1. ordered Cd0.75Zn0.25S0.75Te0.25 [No. 156], at 2 GPa: HSE06 hybrid DFT volumetric change -3.455 %
2. C10H8Br2Cl2N2Pd [No. 2], at 0.5 GPa: HSE06+D3(BJ) minimum optical phonon frequency ω_min at the Γ point (imaginary modes negative) 44.38 1/cm
3. Ni [Fm-3m], +0.5% biaxial strain in the (110) plane: OFR2 density of electronic states g(E) within roughly 0.2 eV on either side of the Fermi level 1.486 states/eV per atom, avg. Fermi velocity v_F 3.026 10⁵ m/s, degree of spin polarisation around E_F -78.28 %, highest spin magnetic moment among all atomic sites 0.681 μ_B, strain-induced change in total energy 0.597 meV/atom, ⟨σ_∥⟩ (tension positive) 2.141 GPa [observed: unstrained Ni (fcc, Fm-3m): ordered moment 0.6 μB (for Ni, 0 K, neutron diffraction)]
4. ilmenite-type CuVO3 [No. 148]: BLYP atomic volume 11 Å³ per atom
5. Hg2MgO3 [No. 36]: DFT (PBEsol) bulk modulus 101 GPa
6. Co2AuSn [No. 123], (100) plane strained biaxially by -2%: PET-OMat-S (machine-learned potential) minimum optical phonon frequency ω_min at the Γ point (imaginary modes negative) 85.88 1/cm
7. Mg4Sn3 [No. 71], at 1.5 GPa: r²SCAN+SOC theoretical band gap 0.0 eV
8. ordered CGe0.5Si0.5 [No. 160], (0001) plane strained biaxially by -3%: mBEEF density of electronic states g(E) within roughly 0.2 eV on either side of the Fermi level 0.197 states/eV per atom
9. Na2AsGeH [No. 11]: r²SCAN+rVV10 average distance from the Na site to the atoms in its nearest-neighbour shell 2.335 angstrom
10. V5S2 [I4/mmm]: rVV10 atomic volume 15 Å³ per atom
11. Zn2HgSe3 [No. 1], lattice parameters set to Zn2HgS3 values: r²SCAN+rVV10 electron effective mass m* 0.43 mₑ
12. CsRbPtH4 [No. 119]: DFT (PBEsol) (remark: without LO-TO splitting) top zone-centre optical mode 2050 1/cm